Calculations on KLiZrF₆ [P312] with r2SCAN+D3(BJ)-ATM yield a ΔHf of -3.67 eV/atom.

Calculations on AuSH [P1̄] with HSE06+D3(BJ) yield a lowest Γ-point phonon frequency excluding acoustic modes (imaginary reported as negative) of -46.55 cm⁻¹.

Calculations on TlSeS [P2₁/c] with PET-MAD-S 1.6 (machine-learned potential) (remark: without LO-TO splitting) yield a maximum zone-center phonon frequency (no LO-TO splitting) of 319 cm⁻¹.

Calculations on MgZrGa2 [P4/mmm] with PET-OMAD-S (machine-learned potential) (remark: without LO-TO splitting) yield a maximum zone-center phonon frequency (no LO-TO splitting) of 293 cm⁻¹.

With r2SCAN, we obtain for BaAuIn2Ge [I4mm] a phonon-limited in-plane resistivity ρab at 300 K of 17.23 uOhm cm, a c-axis electron-phonon resistivity at 300 K of 60.40 uOhm cm, a λep of 0.373 and an average distance an electron travels between collisions at 300 K of 10.44 nm.

With r2SCAN, we obtain for SrNiAuAg [R3m] a V/N of 22.6 Å³/atom.

Calculations on VIrCo [P6₃/mmc] with SG4 (remark: without LO-TO splitting) yield a maximum zone-center phonon frequency (no LO-TO splitting) of 311 cm⁻¹.

Calculations on La₂Zn₂Sn [Immm] with PET-OMat-S (machine-learned potential) yield a lowest Γ-point phonon frequency excluding acoustic modes (imaginary reported as negative) of 72.79 cm⁻¹.

With LDA, we obtain for hexagonal molybdenum phosphide a density of states within about 0.2 eV of the Fermi energy of 0.379 states/eV per atom and a mean magnitude of the group velocity on the Fermi surface of 6.379 10⁵ m/s.

Calculations on RhIn₂ [P4/mmm] with HSE06 (remark: doubtful: it includes the strain energy of another functional's geometry) yield a total-energy difference E − E_I4/mcm of -2.24 meV atom⁻¹.

With LDA, we obtain for Ca₄BiSe₂I [I4/mmm] a hole effective mass (harmonic mean over directions) of 0.351 mₑ, an arithmetic mean of the Voigt and Reuss shear moduli of 29.07 GPa, an aggregate Young's modulus Y (VRH) of 71.45 GPa, an elastic stiffness coefficient c11 of 106.8 GPa and an elastic stiffness coefficient c12 of 14.52 GPa.

With HSE06, we obtain for PtPdNi₄ [F4̄3m] (lattice fixed to that of MnPdNi₄) (remark: doubtful: the run may have ended in a false, metastable or unconverged electronic or spin state; without LO-TO splitting) a maximum zone-center phonon frequency (no LO-TO splitting) of 479 cm⁻¹.

With QSGW, we obtain for CsTiO₆Br [P312] a calculated band-gap energy of 4.54 eV.

With HISS, we obtain for Zr₂GaC MAX phase (remark: doubtful: it includes the strain energy of another functional's geometry) a total-energy difference E − E_R3m of -37.77 meV atom⁻¹.

Calculations on TaWGe₂Si₂ [C2/m] with PBEsol yield a resistivity ρ at 300 K of 14.8 uOhm cm.

Calculations on CsRbLi2S2 [P4mm] with PET-MAD-S 1.6 (machine-learned potential) (remark: without LO-TO splitting) yield a maximum zone-center phonon frequency (no LO-TO splitting) of 380 cm⁻¹.

Calculations on Ta2V2WMo [P4mm] with PET-OMat-S (machine-learned potential) yield a V/N of 15.8 Å³/atom.

Calculations on Al₂GeO₅ [Cmcm] with MACE-MPA-0 (machine-learned potential) (remark: without LO-TO splitting) yield a maximum zone-center phonon frequency (no LO-TO splitting) of 876 cm⁻¹.

Calculations on CsMgCuSe₂ [Cmme] with MACE-MPA-0 (machine-learned potential) yield a lowest Γ-point phonon frequency excluding acoustic modes (imaginary reported as negative) of -41.76 cm⁻¹.

Calculations on SnHgS2 [P3m1] with MACE-MPA-0 (machine-learned potential) (remark: doubtful: it relaxed to a cell whose proportions differ from the given one's by over 8%) yield a ΔHf of -0.27 eV/atom.

Calculations on Mo₂SiGe₃ [C2] with HSE06 yield a calculated band-gap energy of 0.00 eV.

Calculations on TaNiSi [F4̄3m] with PBEsol yield a lowest Γ-point phonon frequency excluding acoustic modes (imaginary reported as negative) of 239.0 cm⁻¹, a λep of 1.018 and an average distance an electron travels between collisions at 300 K of 1.719 nm.

Calculations on KBa₂BiO₅ [Immm] with HSE06 yield a calculated smallest valence-to-conduction band gap at the same k-point of 2.974 eV.

Calculations on Na₂HgSe₂ [I4/mmm] ((001)-plane biaxial strain: +0.8%) with r2SCAN yield a length of lattice vector a of 4.277 Å, a length of lattice vector c of 16.34 Å, a crystal density of 4.493 g/cm^3, a mean NN distance of 2.672 Å, a d_min(Na–first shell) of 3.033 Å and a longest Na–neighbour distance in the first coordination sphere of 3.037 Å.